r2SCAN predicts that TiCo4Ga (F-43m) (on the lattice of LuCo4Ga) (remark: doubtful) has a mean nearest-neighbour distance of 2.560 Å and an average distance from the Ti site to its 16 nearest neighbors of 2.879 Å.
HSE06+D3 gives Na2TeI6 (P-31m, #162) (in the Ag2TeI6 lattice) a mean nearest-neighbour distance of 2.973 Å and an average distance from the Na site to its 6 nearest neighbors of 3.111 Å.
r2SCAN predicts that AgBaN2 (P4/mmm, #123) (in the BaAgO2 lattice) has a mean nearest-neighbour distance of 2.306 Å and an average distance from the N site to its 2 nearest neighbors of 2.136 Å.
HSE06 predicts that Al3PAsSb (Cm, #8) ([010], [001] shear strain component = +4.5%) has a mean nearest-neighbour distance of 2.440 Å, a smallest first-neighbour distance of aluminum of 2.364 Å and a largest Al–ligand distance in the first coordination shell of 2.638 Å.
r2SCAN predicts that NiPt2Fe (P4/mmm, #123) (under biaxial strain of +1% in the (001) plane, other dimensions fixed) has a mean nearest-neighbour distance of 2.665 Å, a smallest first-neighbour distance of iron of 2.665 Å and a largest Fe–ligand distance in the first coordination shell of 2.753 Å.
r2SCAN gives InLa2CaN (P4/mmm, #123) (in the SrLa2InN lattice) a mean nearest-neighbour distance of 2.793 Å and an average distance from the Ca site to its 2 nearest neighbors of 2.626 Å.
r2SCAN predicts that KNaTl2I4 (P2/m) (+3% uniaxial strain along [100], other dimensions held) has a mean nearest-neighbour distance of 3.443 Å, a smallest first-neighbour distance of sodium of 3.369 Å and a largest Na–ligand distance in the first coordination shell of 3.427 Å.
r2SCAN gives BaP (P-62m, #189) (in the CaP lattice) a mean nearest-neighbour distance of 2.537 Å and an average distance from the Ba site to its 6 nearest neighbors of 2.957 Å.
r2SCAN predicts that B2 RuV (under biaxial strain of +3% in the (110) plane, other dimensions fixed) has a mean nearest-neighbour distance of 2.612 Å, a smallest first-neighbour distance of vanadium of 2.612 Å and a largest V–ligand distance in the first coordination shell of 2.664 Å.
r²SCAN+rVV10 predicts that Mo3S5Te (P31m) (on the lattice of Hf3S5Te) has a mean nearest-neighbour distance of 2.392 Å and an average distance from the Mo site to its 6 nearest neighbors of 2.576 Å.
r2SCAN gives In6P3AsSb2 (P3m1, #156) (uniaxial [1-100] strain of -1.5%, laterally clamped) a mean nearest-neighbour distance of 2.602 Å, a smallest first-neighbour distance of indium of 2.543 Å and a largest In–ligand distance in the first coordination shell of 2.820 Å.
r2SCAN gives Hg4Se3Te (P3m1) (on the lattice of Cd4Se3Te) a mean nearest-neighbour distance of 2.680 Å and an average distance from the Hg site to its 4 nearest neighbors of 2.704 Å.